DFT results

KSe₆Th₂ in Immm by r2SCAN+rVV10 -> volume 28 Å³ per atom
Li3CdGa in P21/m by r2SCAN -> volume 17 Å³ per atom
C₁₄H₁₄ClN in P1̄ by r2SCAN+rVV10 -> volume 9 Å³ per atom
CsLiNpO₃ in Cmcm by r2SCAN -> volume 17 Å³ per atom